crystal	symmetry	case	method	remark	result
α-cristobalite SiO2 (101) slab, OCH3 coverage 4.9 nm⁻²	-	etch step (*O)3Si(OCH3) + HF(g) + NH3(g) → (*O)2SiF(OCH3) + *OH + NH3(g) (HF breaking the Si-O back bond, with NH3 as the proton's relay), computational cell spanning 1.63 nm² in the surface plane	HSE06-D3(BJ)//r²SCAN+rVV10	not checked against measurements; a better way to the gas may need less	desorption energy of the gas-phase product 0.54 eV
the reaction Si2Cl6* → SiCl2SiCl3* + Cl* on Co/Si-terminated CoSi(100) precovered with 1.9 (EtCp) per nm²	-	1.56 nm² cell	RPBE//rev-vdW-DF2	the clean surface's cell may differ in width	ΔEa,app (covered − clean), with gas-phase reference states 0.48 eV
Ge vacancy near the interface of pseudomorphic Si on Si0.75Ge0.25(001)	-	7.5 Å from interface 1 into the Si0.75Ge0.25, site bonded to 2 Ge plus 2 Si, EF at Si0.75Ge0.25 valence-band top, chemical potential from Ge	r²SCAN	one site in one model; includes a wider rearrangement of the stack; not checked against measurements	formation energy, charge state +2 3.62 eV; formation energy, charge state +1 3.43 eV; formation energy, charge state 0 3.40 eV; formation energy, charge state -1 3.70 eV
hydroxylated β-Ga2O3(010), with 5.8 terminal OH and 5.8 bridging OH per nm²	-	Sn atom (in C4H12N2Sn; bonded to 2 N, and to 4 O of the surface) of the adsorbed product of the step O-H* + O-Sn(NMe2)3* → (O)2Sn(NMe2)2* + HNMe2 (earlier: Sn(NMe2)4 binds at O-H and loses NMe2 as HNMe2), coverage 0.73 per nm²	r²SCAN ΔSCF on r²SCAN+rVV10 geometries	its lab check passed, but had no case like this; its calibration, in a metal, may not carry over; the product may have lower forms	Sn 3d5/2 binding energy (referenced to the vacuum level of the adsorbate-free surface, calibrated to one measured line) 491.13 eV
a-Ga-Zn-O (cation ratio Ga:Zn = 1:2)	-	Zn atom (with a share of the trapped electrons; neighbours O at 2.02, 2.12 and 2.18 Å; nearest metal Ga at 2.40 Å; 1.76 Å from the defect) at an O vacancy holding one H (charge -1; as H on metal; the missing O was bonded to 2 Ga and 1 Zn; nearest metals Zn at 1.8 Å, Ga at 1.9 Å, Ga at 2.1 Å, Zn at 2.7 Å and Ga at 3.4 Å)	r²SCAN	not checked against measurements; a learned potential made the glass; metals trap two of the electrons, and in HSE06 such forms are almost never as stable as charge +1; without the cell's charged background, about 0.2 eV higher per unit of positive charge; with the core hole its sign may differ	Zn 1s BE shift (initial state only) vs. mean Zn BE of the defect-free film 0.77 eV; change in the atom's initial-state Zn 1s binding energy on introducing the defect 0.41 eV
InGaZnO4 (amorphous)	-	reaction Zn-O + HBr → Zn-Br + H-O of one molecule with one Zn-O bond, typical Zn–O bond 1.97 Å, attacked Zn with 4 O, leaving O bonded to 1 Zn, 1 Ga and 2 In, angles to the bond 104°, 106° and 112°	PBE0-D3(BJ) on r²SCAN+rVV10 geometries	the same calculation in r2SCAN+rVV10 missed its lab check on reaction energies; a learned potential made the glass; other bonds change too; the search is unsure in glasses with a metal; the molecule falls apart with no barrier; includes a lasting rearrangement of the glass	net reaction energy E_rxn (reference: molecule in vacuum and empty glass matrix, negative values favorable) 0.85 eV
reaction of TaO(OH)2-NHTaO(OH)2 (a model cluster for the oxidized tantalum nitride surface) with H2O2 in water that breaks the Ta–N bond without O–O cleavage	-	3 additional explicit water molecules, 1 M etchant, pathway in which the metal first binds the incoming group	PBE0-D3(BJ)/SMD//B3LYP-D4	this method missed its lab check; the change with temperature is unreliable; the metal has fewer neighbors than in many solids, so may react far more easily than its film; the metal may hold too few waters; ωB97M-V's barriers on metals are below measured ones; forms with a further bridge, which can be much lower, were left out	log10 k (Eyring, per bond, k in s⁻¹, 80 °C, 1 M etchant) 7.4
m-HfO2	-	Ir on the Hf site (IrHf), charge -2, spin 1/2, about C1 symmetry, nucleus: O with 1 Ir at 1.93 Å and 2 Hf at 2.01 to 2.12 Å, 1.93 Å from the atom with the most spin	DD-PBE0 on HSE06 geometries	this charge is never the stable one	¹⁷O Fermi contact term -3.29 MHz; axial component of the ¹⁷O hyperfine tensor, (A∥ − A_iso)/2 -15.3 MHz; ¹⁷O quadrupole coupling constant -3.46 MHz; spin-up minus spin-down electron count in the atom's Voronoi cell 0.093 electrons
β-Si3N4(0001) surface terminated with 6.0 F and 6.0 NH per nm²	-	ligand transfer F* + Hhfac → hfac* + HF, which hands hfac to a top Si atom (originally bonded to 3 N and 1 F), simulation cell with a 1.50 nm² cross-section parallel to the surface	transition-state theory on r²SCAN+rVV10	this method missed its lab check on barriers	base-10 logarithm of the forward rate constant in s⁻¹ at 150 °C, with the adsorbed state as the initial state -12.6; base-10 logarithm of the forward rate constant in s⁻¹ at 250 °C, with the adsorbed state as the initial state -7.8; base-10 logarithm of the forward rate constant in s⁻¹ at 350 °C, with the adsorbed state as the initial state -4.6
Al8SbAs7	F-43m	interstitial Mo, an ordered alloy	r²SCAN	-	nearest-neighbour Mo–Al distance, charge state +2 2.61 Å; nearest-neighbour Mo–Al distance, charge state +1 2.57 Å; nearest-neighbour Mo–Al distance, charge state 0 2.56 Å
ZnO	-	Pb on the Zn site (PbZn), charge +1, spin 1/2, about C3v symmetry, nucleus: Zn with 4 O at 1.95 to 2.01 Å, 3.31 Å from the atom with the most spin, mean of 3 alike	r²SCAN on HSE06 geometries	the isotropic part lacks core polarization	⁶⁷Zn Fermi contact parameter a -3.41 MHz; axial component (A∥ − A_iso)/2 of the ⁶⁷Zn hyperfine tensor 0.44 MHz
HfC	Fm-3m, #225	Rh diffusion by exchange with a vacancy, Hf-site substitutional–vacancy pair, vacancy also on the Hf site	RPBE on r²SCAN geometries	not checked against measurements; a lower path may be missing; activation energies built on it missed their lab check	barrier to long-range 3D migration 4.47 eV; energy of the highest solute–vacancy exchange transition state above the lowest-energy solute–vacancy pair 3.23 eV
bare Mo(110) surface	-	band of the symmetric C-H stretch of CH3 bonded to C (one mode per cell) at the reacting site after the step EtSH → SEt* + H* (EtSH dissociates at a bond to H), cell covering 1.1 square nanometres	r²SCAN+rVV10	not checked against measurements; the product may have lower forms	surface-normal component of the infrared intensity per cell 4.4 km/mol
a-In-Zn-O (cation ratio In:Zn = 1:2)	-	Zn atom (bonded to 4 O; 2.37 Å from the defect) at interstitial H (charge -1; as a hydroxyl; nearest metals Zn at 2.4 Å, In at 2.5 Å, Zn at 2.6 Å, In at 2.7 Å and Zn at 2.7 Å)	LAK on r²SCAN geometries	such values missed their lab check; a learned potential made the glass; it may ionize in a larger cell; metals trap two of the electrons, and in HSE06 such forms are almost never as stable as charge +1	⁶⁷Zn C_Q -12.4 MHz
Si0.5Ge0.5(100)-(2×1), with one H on each dimer atom	-	surface Ge atom (bonded to H and 2 Ge, and to Al of the adsorbate; 0.3 Å above the adsorbate-free surface's top heavy atom) beside reacted Al(NMe2)3 (inserted into a surface Ge-Si bond), coverage 0.82 per nm²	r²SCAN on r²SCAN+rVV10 geometries	one random arrangement of the alloy; other products may be lower	Bader charge on Ge in the ground state -0.17 e; Bader charge on Ge in the core-hole state, including the charge of the hole -0.29 e
cubic Y2O3	Ia-3, #206	Cu on the Y site (CuY), charge 0, spin 1, on the Y site with 6 O at a mean 2.28 Å, about S6 symmetry, nucleus: O with 1 Cu at 2.13 Å and 3 Y at 2.28 to 2.32 Å, 2.13 Å from the atom with the most spin, mean of 6 alike	HSE	-	¹⁷O Fermi contact term -22.2 MHz; axial component of the ¹⁷O hyperfine tensor, (A∥ − A_iso)/2 -13.7 MHz; ¹⁷O quadrupole coupling constant -4.85 MHz; asymmetry of the EFG tensor 0.12; spin-up minus spin-down electron count in the atom's Voronoi cell 0.164 electrons; integrated s spin density inside the atomic PAW sphere 0.006 electrons
GaN	-	Fe-vacancy pair (FeGa–VN), total magnetic moment 4 μB for q = +2 and 5 μB for q = +1	HISS	such values missed their lab check	vertical emission energy for radiative capture of an electron by the defect in charge state +2 1.58 eV; vertical photoionization energy for electron emission from charge state +1 3.85 eV; vertical transition energy for radiative hole capture, initial charge state +1 0.21 eV; vertical valence-band-to-defect transition energy, initial charge +2 2.48 eV
C	Fd-3m	B on C's site next to Sn on C's site, in its lowest form at each charge	DD-r²SCAN	-	lowest diagonal component of the elastic dipole tensor in its principal axes, for charge state +1 and a Fermi level at the valence band edge (positive if it swells the crystal) 34.8 eV; intermediate principal double-force moment of the defect (elastic dipole, positive = expansive), charge +1, Fermi level at the top of the valence band 56.1 eV; largest principal value of the elastic dipole tensor in charge state +1 with the Fermi level at the VBM (positive for lattice expansion) 56.1 eV
clean (001) surface of GaAs in the β2(2×4) structure	-	reaction Zn(C2H5)2(g) → ZnC2H5* + C2H5* (dissociative adsorption) at the two atoms of one dimer (bare As and bare As), topmost dimer, cell area 2.55 nm²	transition-state theory on HSE06-D3(BJ)//r²SCAN+rVV10	r2SCAN+rVV10 missed its lab check on barriers	base-10 logarithm of the rate constant (s⁻¹) at 400 °C, with the adsorbed state as the initial state 3.4; base-10 logarithm of the rate constant (s⁻¹) at 550 °C, with the adsorbed state as the initial state 5.2; base-10 logarithm of the rate constant (s⁻¹) at 700 °C, with the adsorbed state as the initial state 6.4
InP	-	native P interstitial (P_i), total magnetic moment 0 μB for q = +3 and 1 μB for q = +2	r²SCAN	one charge is never the lowest (negative U); one vibration describes it poorly; such values missed their lab check	Huang–Rhys factor in charge state +3, starting from the geometry of charge state +2 26; ħΩ (charge +3, +3/+2 configuration coordinate) 20 meV; Huang–Rhys factor in charge state +2, starting from the geometry of charge state +3 41; ħΩ (charge +2, +3/+2 configuration coordinate) 16 meV; PL FWHM (0 K, electron capture, initial charge +3) 0.18 eV
OH adsorbed on CH2CHCH2-precovered Rh(211) with 2.8 CH2CHCH2 per nm²	-	1.07 nm² of surface per periodic cell	optB88-vdW//rev-vdW-DF2	the same calculation in rev-vdW-DF2 missed its lab check on clean surfaces	formation energy ΔEf with respect to gaseous H2O and H2 -0.33 eV; ΔΔE_ads vs. clean surface (positive = weaker binding) 0.29 eV
Cu	Fm-3m, #225	randomly placed Ta atoms on Cu sites, 12.0 defects per 100 lattice sites	r²SCAN on PBEsol geometries	-	approximate Cu share of the projected DOS at the Fermi level 62 %; approximate Ta share of the projected DOS at the Fermi level 38 %
H-covered Si(110) (one H on each first-layer Si) after incorporating 0.8 HCl units per nm² of surface	-	recoil ejection of SiH2 from the surface, SiH2 recoiling as a unit along the outward normal, bound to the surface by 2 Si–Si bonds, its Si initially 1.36 Å below the uppermost atom, 1.25 nm² supercell at 0 K	HSE06 on r²SCAN geometries	the same calculation in r2SCAN missed its lab check on differences between elements' cohesive energies	energy required to fully detach neutral SiH2 without re-optimisation of either fragment 5.25 eV
bare Ge(100), with buckled dimers (p(2×2))	-	C atom (in C6H18N3Zr; bonded to 3 H and N; C-N 1.45 Å; one of 5 alike) of the adsorbed product of the step Zr(NMe2)4 → Zr(NMe2)3* + NMe2*, coverage 0.78 per nm²	r²SCAN+rVV10	the product may have lower forms	C-H bond length (min) 1.09 Å; maximum C–H bond length 1.10 Å; height above the topmost non-hydrogen atom of the adsorbate-free surface 4.5 Å
H-rich nitride or polysilazane cluster SiH(NH2)2-H: Si-H bond cleavage by aqueous OH⁻	-	3 additional explicit H₂O, etchant at 1 mol L⁻¹, associative reaction path	ωB97M-V/SMD//B3LYP-D4	this method missed its lab check; the change with temperature is unreliable	effective activation Gibbs energy at 80 °C (maximum rise above the lowest preceding minimum, reactants included) 69.9 kJ mol⁻¹; log10 k (Eyring, per bond, k in s⁻¹, 80 °C, 1 M etchant) 2.5
amorphous oxide with a metal composition of In:Ga:Zn = 1:2:1	-	Zn atom (bonded to 4 O; 3.29 Å from the defect) at interstitial H (charge +1; as a hydroxyl; nearest metals Ga at 2.5 Å, In at 2.7 Å, In at 3.0 Å, Zn at 3.0 Å and Ga at 3.1 Å)	r²SCAN	not checked against measurements; a learned potential made the glass; without the cell's charged background, about 0.2 eV higher per unit of positive charge; with the core hole its sign may differ	Zn 1s BE shift (initial state only) vs. mean Zn BE of the defect-free film 0.23 eV; change in the atom's initial-state Zn 1s binding energy on introducing the defect 0.23 eV
porous OSG (SiCOH) with CH3/Si = 2/3 (Si27C18O45H54 cell)	-	reaction Si-O + CH3OH → Si-OCH3 + H-O of one molecule with one Si-O bond, site selected as typical, Si–O distance 1.61 Å, first shell of 4 O for the attacked Si and 2 Si for the leaving O, Si–O–Si = 143°	r²SCAN on r²SCAN+rVV10 geometries	not checked against measurements; the glass is a bond-switching model	E(pre-reaction complex) − E(empty glass) − E(free molecule) -0.28 eV
free-standing (211) slab of antipolar orthorhombic (Pbca) Hf0.5Zr0.5O2 with 5 cation layers	-	Miller indices referred to a 10.0 × 5.2 × 5.1 Å cell, alternating Hf and Zr planes, under -3% biaxial strain, clean surfaces	r²SCAN on r²SCAN+rVV10 geometries	not checked against measurements	surface energy (mean of both faces, relative to the equally strained crystal) 1.12 J/m²; energy relative to the unstrained bulk monoclinic (P21/c) phase 436.7 meV per cation; total energy of the uncleaved crystal at matching strain relative to that of undeformed monoclinic bulk (space group P21/c) 139.4 meV per cation; size of the vacuum-level shift from one face to the other 0.67 eV
a-Ga-Zn-O (cation ratio Ga:Zn = 1:1)	-	O atom (neighbours Ga at 1.84 Å (which has 4 O), Zn at 1.97 Å (4 O), Zn at 2.02 Å (3 O), Zn at 2.18 Å (4 O); 2.63 Å from the defect) at an O vacancy holding one H (charge 0; as H on metal; the missing O was bonded to 1 Ga and 3 Zn; nearest metals Zn at 1.7 Å, Zn at 2.0 Å, Ga at 2.2 Å, Zn at 2.7 Å and Zn at 3.0 Å)	HSE06 on r²SCAN geometries	a learned potential made the glass; it may ionize in a larger cell; this form is never the stable one in HSE06	local s spin magnetization inside the PAW sphere 0.011 electrons; np↑ − np↓ within the atomic PAW sphere 0.038 electrons
near-interface O vacancy with incorporated Cl in the HfO2/Si(001) stack	-	0.3 Å deep in a-HfO2 from interface 1 (top (001) surface of Si)	r²SCAN	one site in one model; the defect moves or rebonds away from this site; includes a wider rearrangement of the stack; not checked against measurements	E_bind of Cl (isolated-atom reference, positive = stable against loss of the atom), same charge +1 with and without the atom 5.13 eV
gaseous GaF2I	-	name: difluoroiodogallium	binary-encounter-Bethe (BEB) theory on G0W0 levels//ωB97X-D3(BJ)	not checked against measurements	electron-impact ionisation rate coefficient for Maxwellian electrons at kT = 2 eV 1.9e-16 m³/s; electron-impact ionisation rate coefficient for Maxwellian electrons at kT = 3 eV 1.7e-15 m³/s; electron-impact ionisation rate coefficient for Maxwellian electrons at kT = 5 eV 1.2e-14 m³/s; electron-impact ionisation rate coefficient for Maxwellian electrons at kT = 10 eV 6.3e-14 m³/s
amorphous oxide with a metal composition of In:Ga:Zn = 1:1:2	-	O atom (bonded to 1 In, 1 Ga and 1 Zn at 1.82 to 2.02 Å), non-defective cell, melt-quench realization 7	r²SCAN with semicore states	such values missed their lab check; a learned potential made the glass	¹⁷O quadrupolar coupling constant C_Q 5.46 MHz